Computed values

Calculations on an O atom (bonded to 1 In, 1 Ga and 2 Zn; 2.61 Å from the defect) at interstitial H (charge -1; as H on metal; nearest metals Ga at 1.6 Å, Zn at 1.8 Å, Zn at 2.9 Å, Ga at 3.1 Å and Zn at 3.5 Å) in amorphous InGaZnO4 with LAK on r²SCAN geometries (remark: such values missed their lab check; a learned potential made the glass; usually not the lowest form at this charge; includes a lasting rearrangement of the glass) yield a ¹⁷O quadrupole coupling C_Q (eQV_zz/h) of -1.39 MHz.